bare (111)-oriented copper surface, surface Cu atom (bonded to 9 Cu, and to Si of the adsorbate; level with the adsorbate-free surface's top heavy atom; Cu-Cu 2.49 to 2.56 Å, Cu-adsorbate Si 2.33 Å) beside reacted SiH3(NiPr2) (split into C6H16NSi (on Cu) and H (on Cu)), adsorbate coverage of 1.14 per nm² by r2SCAN on r2SCAN+rVV10 geometries (remark: other products may be lower) => ground-state q_Bader(Cu) -0.13 e, Q_Bader of Cu (final state, incl. core-hole charge) 0.40 e
Ti2CN (space group I41/amd), Cu interstitial migration, ordered alloy by r2SCAN meta-GGA => QTAIM charge of Cu in the ground-state configuration 0.34 e, μ(Cu) in the lowest-energy state 0.0 μ_B, defect-induced volume change upon relaxation, lowest-energy state 17.3 Å^3, shortest Cu–N interatomic distance in the most stable configuration 1.93 Å, shortest Cu–C interatomic distance in the most stable configuration 1.94 Å, shortest Cu–Ti interatomic distance in the most stable configuration 2.18 Å
W (space group Pm-3n), Cu migration by the vacancy mechanism, on W's site, paired with a vacancy of W by r2SCAN meta-GGA => Q_B(Cu, TS) from Bader charge analysis -0.31 e, transition-state copper magnetic moment 0.0 μ_B, relaxation volume ΔV_rel at the transition state -9.7 Å^3, d_min(Cu-W) at the TS 2.52 Å
an extra Cu atom in organosilicate glass (SiCOH) with one methyl group to three Si, charge 0, mean over cells' lowest sites by r2SCAN meta-GGA (remark: the glass is a bond-switching model) => net atomic charge of Cu from Bader analysis 0.25 e, spin moment of the whole cell (N↑ − N↓) 1 μ_B
Cu_Ta substitutional defect in amorphous Ta40W35Si25, averaged over the different sites by r2SCAN meta-GGA (remark: a learned potential made the glass) => net atomic charge of Cu from Bader analysis -0.29 e, V_Bader(Cu) 12.9 Å^3, magnetic moment per Cu atom 0.0 μ_B, separation of the copper atom from its closest neighbor 2.37 Å
single Cu atom on bicrystalline freestanding monolayer h-BN, 21.8° tilt boundary, 5-7 ring structure with N-N bonds, at the site where it settles coming from above by r2SCAN+rVV10 => net atomic charge of Cu from Bader analysis 0.00 e, Cu magnetic moment (Hirshfeld) 0.82 μ_B, spin moment of the whole cell (N↑ − N↓) 1 μ_B, minimum Cu–N distance 2.08 Å
Os (space group P63/mmc), substitutional Cu by r2SCAN meta-GGA => q_Bader(Cu) 0.21 e, μ(Cu) 0.0 μ_B, V_rel -1.5 Å^3, minimum Cu-Os distance 2.68 Å
WC (space group P-6m2), Cu migration by the interstitial mechanism by r2SCAN meta-GGA => Q_B(Cu, TS) from Bader charge analysis -0.13 e, transition-state copper magnetic moment 0.0 μ_B, relaxation volume ΔV_rel at the transition state 13.9 Å^3, d_min(Cu-C) at the TS 1.85 Å, d_min(Cu-W) at the TS 2.22 Å
interstitial Cu in amorphous TeO2, q = +1, mean over supercells by r2SCAN meta-GGA (remark: a learned potential made the glass) => QTAIM charge of Cu at the start of migration 0.75 e, total spin moment at the initial state (IS) of the hop 0 μ_B, distance between Cu and the closest neighboring atom in the initial configuration for migration 1.88 Å, strain energy of the amorphous host at the initial state of the hop 0.88 eV
MoSi2 (space group I4/mmm), Cu migration by the vacancy mechanism, on Mo's site, paired with a vacancy of Mo by r2SCAN meta-GGA => QTAIM charge of Cu in the ground-state configuration -0.01 e, μ(Cu) in the lowest-energy state 0.0 μ_B, defect-induced volume change upon relaxation, lowest-energy state -2.9 Å^3, shortest Cu–Si interatomic distance in the most stable configuration 2.53 Å, shortest Cu–Mo interatomic distance in the most stable configuration 3.12 Å
isolated Cu atom on defective free-standing ML 1H-MoS2 (one V_S, upper S sublayer), adsorption geometry, approach from the underside by r2SCAN+rVV10 => net atomic charge of Cu from Bader analysis 0.58 e, Cu magnetic moment (Hirshfeld) 0.03 μ_B, spin moment of the whole cell (N↑ − N↓) 1 μ_B, minimum Cu–S distance 2.21 Å, minimum Cu–Mo distance 2.66 Å
NbN (space group P-6m2), Cu interstitial migration by r2SCAN meta-GGA => Q_B(Cu, TS) from Bader charge analysis -0.32 e, transition-state copper magnetic moment 0.0 μ_B, relaxation volume ΔV_rel at the transition state 18.1 Å^3, d_min(Cu-N) at the TS 1.78 Å, d_min(Cu-Nb) at the TS 2.21 Å